{"compound": "Si3Ge in the P-4m2 structure with 0.694% substitution of Si by B (2.5×10²⁰ cm⁻³)", "system": "ordered alloy, periodic array of neutral dopants, site beside 4 Si, at the undoped r2SCAN lattice, site symmetry -42m, no spin-orbit coupling", "method": "r²SCAN", "remark": "the same calculation in HSE06 missed its lab check; another form is close in energy, and other methods may prefer it", "rigid-band optical mass of the undoped host at the same hole density [m_0]": 0.317, "rigid-band unscreened plasma energy of the pristine host at equal hole density [eV]": 1.05}
{"compound": "3C-SiC (space group F-43m) doped with 3.0×10²¹ cm⁻³ Te occupying 6.25% of the C sites", "system": "neutral dopants in a periodic supercell, undoped r2SCAN lattice parameters, without SOC", "method": "HSE06 on r2SCAN geometries", "remark": "this method missed its lab check", "optical effective mass of the undoped host in the rigid-band approximation at the same electron concentration [m_0]": 0.452, "unscreened plasmon energy of the undoped host at matched electron density in the rigid-band approximation (RBA) [eV]": 4.29}
{"compound": "bulk SiGe (F-43m) in which Bi substitutes for 6.25% of the Si (N_Bi = 1.5×10²¹ cm⁻³)", "system": "long-range-ordered alloy, regularly spaced neutral dopants, constrained to the pristine r2SCAN cell, no SO coupling", "method": "HSE06 on r2SCAN geometries", "remark": "this method missed its lab check", "optical effective mass of the undoped host in the rigid-band approximation at the same electron concentration [m_0]": 0.380, "unscreened plasmon energy of the undoped host at matched electron density in the rigid-band approximation (RBA) [eV]": 2.31}
{"compound": "Si3Ge (P-4m2) with B on 3.12% of the Ge sites (3.8×10²⁰ cm⁻³)", "system": "ordered alloy, periodic array of neutral dopants, at the undoped r2SCAN lattice, no spin-orbit coupling", "method": "HSE06 on r2SCAN geometries", "remark": "this method missed its lab check", "rigid-band optical mass of the undoped host at the same hole density [m_0]": 0.331, "rigid-band unscreened plasma energy of the pristine host at equal hole density [eV]": 1.25}
{"compound": "4H-SiC:Sb (P63mc, [Sb] = 3.0×10²¹ cm⁻³, 6.25% of Si sites)", "system": "dopants: neutral and periodic, site: quasi-cubic, neighbors: 4 C, lattice: undoped r2SCAN, site symmetry: 3m, SOC: off", "method": "TASK on r2SCAN geometries", "remark": "the same calculation in HSE06 missed its lab check; another form is close in energy, and other methods may prefer it", "optical effective mass of the undoped host in the rigid-band approximation at the same electron concentration [m_0]": 0.490, "unscreened plasmon energy of the undoped host at matched electron density in the rigid-band approximation (RBA) [eV]": 2.92}
{"compound": "2H-MoSe2 (P63/mmc) substitutionally doped with tantalum to 6.7×10²⁰ cm⁻³ (4.17% of the molybdenum sites)", "system": "bulk layered host at its undoped r2SCAN+rVV10 lattice constants, regularly spaced neutral dopants, without spin-orbit effects", "method": "TASK on r2SCAN+rVV10 geometries", "remark": "the same calculation in HSE06 missed its lab check", "rigid-band optical mass of the undoped host at the same hole density [m_0]": 0.949, "rigid-band unscreened plasma energy of the pristine host at equal hole density [eV]": 0.989}
{"compound": "Ga-doped SiGe (F-43m, 8.7×10²⁰ cm⁻³, 3.7% of Si sites substituted)", "system": "long-range-ordered alloy, regularly spaced neutral dopants, constrained to the pristine r2SCAN cell, no SO coupling", "method": "TASK on r2SCAN geometries", "remark": "the same calculation in HSE06 missed its lab check", "rigid-band optical mass of the undoped host at the same hole density [m_0]": 0.301, "rigid-band unscreened plasma energy of the pristine host at equal hole density [eV]": 1.99}
{"compound": "bulk SiGe (F-43m) in which In substitutes for 6.25% of the Ge (N_In = 1.5×10²¹ cm⁻³)", "system": "long-range-ordered alloy, regularly spaced neutral dopants, constrained to the pristine r2SCAN cell, no SO coupling", "method": "HSE06 on r2SCAN geometries", "remark": "this method missed its lab check", "rigid-band optical mass of the undoped host at the same hole density [m_0]": 0.349, "rigid-band unscreened plasma energy of the pristine host at equal hole density [eV]": 2.41}